HfFe4Si3 (P4/mmm) by MACE-MPA-0 (machine-learned potential) (remark: without LO-TO splitting) => highest phonon wavenumber at q = 0 (without LO–TO splitting) 324 1/cm
NbW3 (Immm) by DFT-r2SCAN => mass density 16.38 g/cm^3, average distance from each atom to its closest neighbor 2.754 Å, a 3.192 Å, lattice constant b 4.520 Å, c lattice constant 9.058 Å, average Nb-site bond length (8 nearest neighbors) 2.779 Å
TiAlO3 (R-3), +1% biaxial strain in the (0001) plane by MACE-MPA-0 (machine-learned potential) (remark: without LO-TO splitting) => highest phonon wavenumber at q = 0 (without LO–TO splitting) 678 1/cm
Mg2PbSeS2 (C2/m) by MACE-MPA-0+D3(BJ) (machine-learned potential) => formation energy -1.16 eV atom⁻¹
HgCa (Cmcm), at the lattice parameters of CaZn by DFT-HSE06 (remark: without LO-TO splitting) => highest phonon wavenumber at q = 0 (without LO–TO splitting) 185 1/cm
CsClF6 (R-3), (0001)-plane biaxial strain: +0.8% by optB88-vdW => elastic strain energy -0.105 meV/atom, avg. in-plane stress (+ = tension) 0.376 GPa
Ru3HfB (Pm-3m) by DFT-PBEsol => formation energy -0.46 eV atom⁻¹
L12 AgCu3 (Pm-3m) by DFT-r2SCAN => mass density 9.578 g/cm^3, average distance from each atom to its closest neighbor 2.635 Å, a 3.727 Å, average Ag-site bond length (12 nearest neighbors) 2.635 Å